Within r²SCANh, HgO₂₄Sn₇Sr₈ (space group P1̄) is found to have a density of 6.61 g/cm³ and an energy above competing phases of 63 meV/atom.
Within r²SCAN+rVV10, Cl₆CuNaRe (space group P2₁) is found to have a volume of 23.1 Å³ per atom.
Within r2SCAN, F₆K₃Sc (space group Ia3̄) is found to have a shear modulus of 14 GPa and a Young's modulus of 36 GPa.
The (101) surface plane of AlGaLi₂Te₄ (space group I4̄) was studied in r²SCAN+rVV10, where its surface energy equals 0.46 J/m².